1. baddeleyite-type HfO$_2$, W-Y pair (WHf–YHf), charge 0, spin 1/2, about C1 symmetry, nucleus: O with 1 W at 1.96 Å, 1 Hf at 2.04 Å and 1 Y at 2.19 Å, 1.96 Å from the atom with the most spin: DD-PBE0 on HSE06 geometries isotropic part of the ¹⁷O hyperfine tensor 1.73 MHz, axial component of the ¹⁷O hyperfine tensor, (A∥ − A$_{iso}$)/2 -4.25 MHz, ¹⁷O NQCC -3.04 MHz, spin density integrated over the atom's Voronoi cell 0.028 electrons
2. beta-Ga$_2$O$_3$, Be-C pair (BeGa–CO), charge 0, spin 1/2, on the Ga site with 4 O at a mean 1.84 Å and the O site with 3 Ga at a mean 1.87 Å, about C1 symmetry, nucleus: O with 1 Be at 1.67 Å and 3 Ga at 2.00 to 2.09 Å, 2.8 Å from the atom with the most spin: DD-PBE0 on HSE06 geometries (remark: this charge is never the stable one) isotropic part of the ¹⁷O hyperfine tensor -13.4 MHz, axial component of the ¹⁷O hyperfine tensor, (A∥ − A$_{iso}$)/2 -4.34 MHz, ¹⁷O NQCC -0.76 MHz, spin density integrated over the atom's Voronoi cell 0.025 electrons
3. ZrHfO$_4$ in #7, Sr-Y pair (SrHf–YHf), polar orthorhombic phase, Hf and Zr in alternate (001) planes, charge 0, spin 1/2, about C1 symmetry, nucleus: O with 2 Zr at 2.07 to 2.08 Å, 1 Y at 2.25 Å and 1 Sr at 2.86 Å, 2.63 Å from the atom with the most spin: DD-PBE0 on HSE06 geometries (remark: a lower, rearranged state exists) isotropic part of the ¹⁷O hyperfine tensor -10.6 MHz, axial component of the ¹⁷O hyperfine tensor, (A∥ − A$_{iso}$)/2 -9.29 MHz, ¹⁷O NQCC 1.01 MHz, spin density integrated over the atom's Voronoi cell 0.054 electrons
4. zircon (ZrSiO$_4$), La-vacancy pair (LaZr–VO), charge -2, spin 1/2, about Cs symmetry, nucleus: O with 1 Si at 1.61 Å, 1 Zr at 2.08 Å and 1 La at 2.60 Å, 4.67 Å from the atom with the most spin: PBEsol on HSE06 geometries isotropic part of the ¹⁷O hyperfine tensor -5.93 MHz, axial component of the ¹⁷O hyperfine tensor, (A∥ − A$_{iso}$)/2 -0.48 MHz, ¹⁷O NQCC -3.07 MHz, spin density integrated over the atom's Voronoi cell 0.005 electrons
5. zircon-type HfSiO$_4$, F-P pair (FO–PSi), charge -1, spin 1/2, about C1 symmetry, nucleus: O with 1 Si at 1.66 Å and 2 Hf at 2.11 to 2.12 Å, 2.71 Å from the atom with the most spin: DD-PBE0 on HSE06 geometries (remark: this charge is never the stable one) isotropic part of the ¹⁷O hyperfine tensor -15.4 MHz, axial component of the ¹⁷O hyperfine tensor, (A∥ − A$_{iso}$)/2 -1.83 MHz, ¹⁷O NQCC -2.44 MHz, spin density integrated over the atom's Voronoi cell 0.012 electrons
6. monoclinic ZrO2 in P21/c, La on Zr's site next to a vacancy of O, charge 0, spin 1/2, on the O site with 3 Zr at a mean 2.09 Å, about C1 symmetry, nucleus: O with 4 Zr at 2.09 to 2.28 Å, 2.09 Å from the atom with the most spin: DD-PBE0 on HSE06 geometries isotropic part of the ¹⁷O hyperfine tensor -6.56 MHz, axial component of the ¹⁷O hyperfine tensor, (A∥ − A$_{iso}$)/2 -1.51 MHz, ¹⁷O NQCC -0.78 MHz, spin density integrated over the atom's Voronoi cell 0.010 electrons
7. theta-Al$_2$O$_3$, Ga-vacancy pair (GaAl–VO), charge +1, spin 1/2, on the Al site with 4 O at a mean 1.77 Å and the O site with 3 Al at a mean 1.83 Å, about Cs symmetry, nucleus: O with 3 Al at 1.76 to 1.83 Å, 3.34 Å from the atom with the most spin, mean of 2 alike: DD-PBE0 on HSE06 geometries (remark: this charge is never the stable one) isotropic part of the ¹⁷O hyperfine tensor -10.9 MHz, axial component of the ¹⁷O hyperfine tensor, (A∥ − A$_{iso}$)/2 -2.48 MHz, ¹⁷O NQCC 4.31 MHz, spin density integrated over the atom's Voronoi cell 0.021 electrons
8. low quartz (SiO$_2$), Mg-Li pair ($\mathrm{Mg_{Si}}$–$\mathrm{Li_{i}}$), charge 0, spin 1/2, about C1 symmetry, nucleus: O with 2 Si at 1.59 to 1.63 Å, 2.53 Å from the atom with the most spin: r2SCAN on HSE06 geometries (remark: in a test radical the isotropic part was over 25% off the all-electron value) isotropic part of the ¹⁷O hyperfine tensor -3.78 MHz, axial component of the ¹⁷O hyperfine tensor, (A∥ − A$_{iso}$)/2 -9.58 MHz
9. α-quartz GeO$_2$ in #152, Al-vacancy pair (AlGe–VO), charge 0, spin 1/2, about C1 symmetry, nucleus: O with 2 Ge at 1.74 to 1.76 Å, 1.76 Å from the atom with the most spin: HSE isotropic part of the ¹⁷O hyperfine tensor -79.7 MHz, axial component of the ¹⁷O hyperfine tensor, (A∥ − A$_{iso}$)/2 -12.2 MHz, ¹⁷O NQCC -7.79 MHz, η$_Q$ 0.43, spin density integrated over the atom's Voronoi cell 0.075 electrons, s-orbital spin population in the atom's PAW sphere 0.009 electrons
10. MgO, Nb atom occupying a Mg lattice site (NbMg), charge +1, spin 1, about D4h symmetry, nucleus: O with 6 Mg at 2.07 to 2.11 Å, 4.71 Å from the atom with the most spin, mean of 8 alike: r2SCAN on HSE06 geometries (remark: in a test radical the isotropic part was over 25% off the all-electron value) isotropic part of the ¹⁷O hyperfine tensor -0.42 MHz, axial component of the ¹⁷O hyperfine tensor, (A∥ − A$_{iso}$)/2 -0.15 MHz
11. ZnO, Ag-N pair (AgZn–NO), charge +2, spin 1, about Cs symmetry, nucleus: O with 3 Zn at 1.92 to 1.94 Å and 1 Ag at 2.25 Å, 3.24 Å from the atom with the most spin, mean of 2 alike: HSE isotropic part of the ¹⁷O hyperfine tensor -6.52 MHz, axial component of the ¹⁷O hyperfine tensor, (A∥ − A$_{iso}$)/2 -2.84 MHz, ¹⁷O NQCC 2.21 MHz, η$_Q$ 0.48, spin density integrated over the atom's Voronoi cell 0.031 electrons, s-orbital spin population in the atom's PAW sphere 0.002 electrons
12. hexagonal La$_2$O$_3$ in #164, Ni atom occupying a La lattice site (NiLa), charge 0, spin 3/2, about C3v symmetry, nucleus: O with 1 Ni at 1.86 Å and 3 La at 2.53 to 2.59 Å, 1.86 Å from the atom with the most spin, mean of 3 alike: DD-PBE0 on HSE06 geometries isotropic part of the ¹⁷O hyperfine tensor -15.4 MHz, axial component of the ¹⁷O hyperfine tensor, (A∥ − A$_{iso}$)/2 5.93 MHz, ¹⁷O NQCC -3.71 MHz, spin density integrated over the atom's Voronoi cell 0.242 electrons